Crystal & Space group & Case & Theory & Remark & Surface energy [J/m2] \\
\hline
GaNbO4 & P2/c & (001) surface, 4.9 Å film & r2SCAN & - & 1.24 \\
Au$_4$GaSnSb$_2$ & I4/mmm, no. 139 & (100) face, 11.2 Å film & r2SCAN & - & 0.42 \\
BaMgH$_4$ & Cmcm, no. 63 & (110) face, 3.9 Å film & HISS & doubtful: it includes the strain energy of another functional's geometry & 0.52 \\
Sr$_2$IrO$_3$ & Immm, no. 71 & (100) face, 7.3 Å film & SevenNet-0 (machine-learned potential) & - & 0.89 \\
Ca$_6$AgGa$_5$ & Cmmm, no. 65 & (010) face, 15.3 Å film & PBEsol & doubtful: the cells may differ in a second way, such as a distortion that only some of them made, so their differences needn't come from the stated change & 0.78 \\
CsAcSSe & R3m, no. 160 & (11$\bar{2}$0) face, 8.9 Å film & HSE06 & - & 0.50 \\
CoAl$_6$Ge$_2$ & P$\bar{6}$2m, no. 189 & (10$\bar{1}$0) face, 23.0 Å film & r2SCAN & - & 0.76 \\
ScNbGe & P4/nmm, no. 129 & (001) face, 7.4 Å film & LDA & doubtful: it includes the strain energy of another functional's geometry & 1.26 \\
NbMo & Pm-3m & (110) surface, 11.3 Å film & r2SCAN & - & 2.73 \\
EuHg3 & P63/mmc & (0001) surface, 5.0 Å film & r2SCAN & not the ground state & 0.55 \\
Mg$_3$LaY$_2$Ir$_3$ & Amm2, no. 38 & (010) face, 12.5 Å film & PBEsol & - & 1.35 \\
Ba$_2$CuZn & P6$_3$/mmc, no. 194 & (10$\bar{1}$0) face, 11.5 Å film & WC & - & 0.93 \\
RhPd & P$\bar{3}$m1, no. 164 & (10$\bar{1}$0) face, 9.4 Å film & LDA & doubtful: it includes the strain energy of another functional's geometry & 2.33 \\
Nb$_2$Mo$_2$CN$_3$ & P2/m, no. 10 & (110) face, 5.1 Å film & HSE06 & doubtful: it includes the strain energy of another functional's geometry & 2.50 \\
Rh$_2$AgGa$_2$ & P4/mbm, no. 127 & (100) face, 3.5 Å film & HSEsol & doubtful: it includes the strain energy of another functional's geometry & 1.79 \\
Au$_6$In$_2$Sn & C2/m, no. 12 & (100) face, 4.3 Å film & HISS & doubtful: it includes the strain energy of another functional's geometry & 0.73 \\
Pd$_3$Au$_4$Cu & C2/m, no. 12 & (010) face, 6.0 Å film & HISS & doubtful: it includes the strain energy of another functional's geometry & 1.27 \\
HfNb$_2$Si$_2$ & P4/mbm, no. 127 & (100) face, 3.4 Å film & PBEsol & - & 2.90 \\
ZnSiO$_3$ & Pnc2, no. 30 & (010) face, 10.8 Å film & PBEsol & - & 0.99 \\
Hf$_3$C$_2$N & P$\bar{3}$m1, no. 164 & (10$\bar{1}$0) face, 8.4 Å film & PBEsol & - & 4.18 \\
CrPd2Au6 & C2/m & (001) surface, 6.1 Å film & PET-OMat-S (machine-learned potential) & not the ground state & 1.06 \\
CaHf2Ir2 & I4/mmm & (100) surface, 8.8 Å film & PBEsol & - & 1.69 \\
Ba$_2$Pt$_2$Al & R$\bar{3}$m, no. 166 & (11$\bar{2}$0) face, 8.7 Å film & HSE06 & doubtful: it includes the strain energy of another functional's geometry & 0.60 \\
LaAg3Sb2 & P-3m1 & (10-10) surface, 4.0 Å film & PET-OMat-S (machine-learned potential) & - & 0.76 \\